DFT results

PBE0-D3(BJ)//ωB97X-D3(BJ) run on XeF⁺ formation from gas-phase XeF2 (e⁻ + XeF2 → XeF⁺ + F + 2e⁻) (remark: not checked against measurements) finished: thermodynamic threshold energy at 0 K = 12.84 eV
PBE0-D3(BJ)//ωB97X-D3(BJ) run on the gas-phase dissociative ionization e⁻ + C5F12 → CF3CF2CF2CF2CF2⁺ + F + 2 e⁻, parent molecule: perfluoropentane finished: thermodynamic threshold energy at 0 K = 14.00 eV
ωB97M-V//ωB97X-D3(BJ) run on gas-phase dissociative electron attachment e⁻ + InMe2I → InMeI + CH3⁻ (remark: not checked against measurements) finished: thermodynamic threshold energy at 0 K = 2.61 eV
r²SCAN-D4//ωB97X-D3(BJ) run on gas-phase dissociative electron attachment e⁻ + InMe(NHtBu) → In(NHtBu) + CH3⁻ (remark: not checked against measurements) finished: thermodynamic threshold energy at 0 K = 0.87 eV
r²SCAN-D4//ωB97X-D3(BJ) run on gas-phase ion-pair formation e⁻ + BiMe3 → BiMe2⁺ + CH3⁻ + e⁻ (remark: not checked against measurements) finished: thermodynamic threshold energy at 0 K = 9.36 eV
B2GP-PLYP-D3(BJ)//ωB97X-D3(BJ) run on gas-phase dissociative ionization e⁻ + ZrCpCl3 → ZrCpCl2⁺ + Cl + 2 e⁻ (remark: not checked against measurements) finished: thermodynamic threshold energy at 0 K = 11.65 eV
B2GP-PLYP-D3(BJ)//ωB97X-D3(BJ) run on the gas-phase dissociative ionization e⁻ + GaCpMe2 → GaMe2⁺ + Cp + 2 e⁻ (remark: not checked against measurements) finished: thermodynamic threshold energy at 0 K = 8.93 eV
B2GP-PLYP-D3(BJ)//ωB97X-D3(BJ) run on gas-phase dissociative electron attachment e⁻ + InMe(dmae) → InMe⁻ + dmae, dmae: 2-dimethylaminoethoxo (remark: not checked against measurements) finished: thermodynamic threshold energy at 0 K = 2.40 eV